Computed values

* Ta(CH3)3Cl2* + H* → Ta(CH3)2Cl2* + CH4* on Al-terminated Al3Ta(110): optB88-vdW//rev-vdW-DF2 (remark: this method puts whole depositions too far uphill; an adsorbed state has a lower form, perhaps behind a barrier) ΔrE for separately adsorbed species -2.24 eV
* the reaction ZnI2* → ZnI* + I* on Mo(110): RPBE//rev-vdW-DF2 (remark: this method puts whole depositions too far uphill; a bond is so stretched that an adsorbate may be little more than its pieces) ΔrE for separately adsorbed species -0.46 eV
* CH3NC(a) → CH2NC(a) + H(a) on the Ru(0001) facet: RPBE//rev-vdW-DF2 (remark: not checked against measurements) ΔrE for separately adsorbed species 0.08 eV
* hydroxylated α-quartz SiO2(0001) (9.7 geminal silanols/nm²), etch step (*O)Si(OH)3 + H2O(g) + NH3(g) → *OH + NH3(g) + Si(OH)4(g) (H2O breaking the last Si-O back bond, with NH3 as the proton's relay; once the site has reacted with 1 H2O), lateral cell size: 1.44 nm²: HSE06-D3(BJ)//r2SCAN+rVV10 (remark: not checked against measurements; other bonds change too) E(separated products) − E(separated reactants) 0.85 eV, final-state energy relative to the separated reactants (products still adsorbed) -0.77 eV, desorption energy E_des of both gas-phase products 1.62 eV